DD-PBE0 on HSE06 geometries predicts that Co_Sn in rutile stannic oxide (charge -1, S = 2, approximately D2h symmetry) has a net unpaired spin on all cobalt atoms combined of 3.24 electrons, a net unpaired spin on all oxygen atoms combined of 0.74 electrons and a net unpaired spin on all tin atoms combined of 0.01 electrons.